First-principles data

Task: estimate the r²SCAN+rVV10 result for the reaction Si-CH3 + H2S → Si-SH + CH4 of one molecule with one Si-CH3 bond in organosilicate glass (SiCOH) with one methyl group to three Si (modelled as Si30C10O55H30) (at one 1.84 Å bond picked for a low transition state, with the attacked Si bonded to 3 O and 1 C, and the leaving C to 3 H and 1 Si at angles of 109°, 111° and 112° to the bond) (remark: this method missed its lab check on reaction energies; the glass is a bond-switching model).
Answer: free energy of reaction (each gas at 1 bar, with the by-product removed to the gas, 25 °C) -0.51 eV, free energy of reaction (each gas at 1 bar, with the by-product removed to the gas, 400 °C) -0.46 eV and free energy of reaction (each gas at 1 bar, with the by-product removed to the gas, 900 °C) -0.38 eV

Q: What does r²SCAN+rVV10 give for the reaction In-O + HBr → In-Br + H-O of one molecule with one In-O bond in In2O3 glass (for one 2.24 Å bond chosen as representative, with 6 O around the In under attack and 4 In around the leaving O, at 90°, 110° and 167° to the bond) (remark: this method missed its lab check on reaction energies; a learned potential made the glass; other bonds change too; the search is unsure in glasses with a metal; the molecule falls apart with no barrier; the energy may include a settling of the glass)?
A: The free energy of reaction (each gas at 1 bar, 25 °C) is 2.21 eV, the free energy of reaction (each gas at 1 bar, 400 °C) is 2.85 eV and the free energy of reaction (each gas at 1 bar, 900 °C) is 3.68 eV.

Q: What does r²SCAN+rVV10 give for the reaction Ge-Se + HCl → Ge-Cl + H-Se of one molecule with one Ge-Se bond in GeSe glass (at one 2.48 Å bond picked for a low product, with the attacked Ge bonded to 2 Se and 2 Ge, and the leaving Se to 2 Ge at an angle of 86° to the bond) (remark: this method missed its lab check on reaction energies; a learned potential made the glass; other bonds change too; the molecule splits at another bond first)?
A: The free energy of reaction (each gas at 1 bar, 25 °C) is 0.34 eV, the free energy of reaction (each gas at 1 bar, 400 °C) is 0.90 eV and the free energy of reaction (each gas at 1 bar, 900 °C) is 1.61 eV.